DFT results

pristine W(110), reaction MoCp2H2 → MoH(C5H5)2* + H* (MoCp2H2 = bis(cyclopentadienyl)dihydridomolybdenum) at a full inhibitor layer of aniline (bound by aniline → C6H6N* + ½ H2; 2.0 per nm²), less one molecule per cell,, 1.48 nm² cell; r²SCAN+rVV10 (remark: not checked against measurements; an unconfirmed saddle); E_TS relative to the separated reactants: -4.64 eV; E_a from the adsorbed state: 0.08 eV; ΔE_TS = E_TS(with inhibitor) − E_TS(without inhibitor), best site on each surface: 0.42 eV